First-principles data

- tetragonal Al2IrCoFe2Hf2 (P-4m2), 193Ir Mössbauer spectroscopy: r2SCAN meta-GGA QS(Ir) 0.29 mm/s, main component Vzz of the EFG tensor at Ir 1.85 ×10²¹ V/m², asymmetry parameter of the electric field gradient at Ir 0.00
- IrPt5 (C2/m), 193Ir Mössbauer spectrum: r2SCAN meta-GGA QS(Ir) -0.31 mm/s, main component Vzz of the EFG tensor at Ir -1.98 ×10²¹ V/m², asymmetry parameter of the electric field gradient at Ir 0.38
- monoclinic IrCoTlCl6 (C2), 193Ir Mössbauer spectroscopy: r2SCAN+rVV10 QS(Ir) 0.29 mm/s, main component Vzz of the EFG tensor at Ir 1.89 ×10²¹ V/m², asymmetry parameter of the electric field gradient at Ir 0.17
- monoclinic Au2Ba3P4 (C2/m), 197Au Mössbauer spectroscopy: r2SCAN+rVV10 QS(Au) 4.16 mm/s, main component Vzz of the EFG tensor at Au 39.1 ×10²¹ V/m², asymmetry parameter of the electric field gradient at Au 0.15
- monoclinic PtAuS2O8 (C2/m), 197Au Mössbauer spectroscopy: r2SCAN meta-GGA QS(Au) -2.56 mm/s, main component Vzz of the EFG tensor at Au -23.9 ×10²¹ V/m², asymmetry parameter of the electric field gradient at Au 0.19
- tetragonal Sn4AuPt3Ba2 (P-4m2), 197Au Mössbauer spectroscopy: r2SCAN meta-GGA QS(Au) 0.59 mm/s, main component Vzz of the EFG tensor at Au 5.60 ×10²¹ V/m², asymmetry parameter of the electric field gradient at Au 0.00
- ZrTi3Ir4 (P4/mmm), 193Ir Mössbauer spectrum: r2SCAN meta-GGA QS(Ir) 0.14 mm/s
- monoclinic Au2MgSr8 (C2/m), 197Au Mössbauer spectroscopy: r2SCAN meta-GGA QS(Au) -0.74 mm/s, main component Vzz of the EFG tensor at Au -6.74 ×10²¹ V/m², asymmetry parameter of the electric field gradient at Au 0.46
- orthorhombic GaAuLa2 (Amm2), 197Au Mössbauer spectroscopy: r2SCAN meta-GGA QS(Au) 3.17 mm/s, main component Vzz of the EFG tensor at Au 29.9 ×10²¹ V/m², asymmetry parameter of the electric field gradient at Au 0.05
- tetragonal Al2AuTi3 (P4/mmm), 197Au Mössbauer spectroscopy: r2SCAN meta-GGA QS(Au) -2.19 mm/s, main component Vzz of the EFG tensor at Au -20.6 ×10²¹ V/m², asymmetry parameter of the electric field gradient at Au 0.00
- orthorhombic Sn4AuCs3 (Pmmn), 197Au Mössbauer spectroscopy: r2SCAN meta-GGA QS(Au) -4.36 mm/s, main component Vzz of the EFG tensor at Au -41.0 ×10²¹ V/m², asymmetry parameter of the electric field gradient at Au 0.12
- orthorhombic Ir2Sc7Se2 (Imm2), 193Ir Mössbauer spectroscopy: r2SCAN meta-GGA QS(Ir) 6.09 mm/s, main component Vzz of the EFG tensor at Ir 34.6 ×10²¹ V/m², asymmetry parameter of the electric field gradient at Ir 0.95
- Y4IrGe8 (Pmm2), 193Ir Mössbauer spectrum: r2SCAN meta-GGA QS(Ir) 0.32 mm/s, main component Vzz of the EFG tensor at Ir 2.02 ×10²¹ V/m², asymmetry parameter of the electric field gradient at Ir 0.36
- hexagonal In3Pt2IrMg3 (P-62m), 193Ir Mössbauer spectroscopy: r2SCAN meta-GGA QS(Ir) 3.12 mm/s, main component Vzz of the EFG tensor at Ir 20.2 ×10²¹ V/m², asymmetry parameter of the electric field gradient at Ir 0.00
- orthorhombic AuCaBaSi3 (Fmmm), 197Au Mössbauer spectroscopy: r2SCAN meta-GGA QS(Au) 4.19 mm/s, main component Vzz of the EFG tensor at Au 38.8 ×10²¹ V/m², asymmetry parameter of the electric field gradient at Au 0.31
- Ca6AuSb2 (P-62m), 197Au Mössbauer spectrum: r2SCAN+rVV10 QS(Au) 2.69 mm/s, main component Vzz of the EFG tensor at Au 25.4 ×10²¹ V/m², asymmetry parameter of the electric field gradient at Au 0.00